Calculated properties

Q: What does r2SCAN give for the recoil ejection of Cl from the surface of Mo(110), with half a layer of O in threefold hollows (2×1), then modified (added Cl: 7.2 per nm²) (outermost Cl atom with 3 Cl-Mo bonds to the surface, recoil along the outward surface normal, 1.12 nm² cell, 0 K)?
A: The mean length of its Cl-Mo bonds to the surface (before the kick) is 2.62 Å, the Bader charge of the kicked Cl (before the kick) is -0.47 e and the mean Bader charge of the Mo bonded to it (before the kick) is 0.70 e.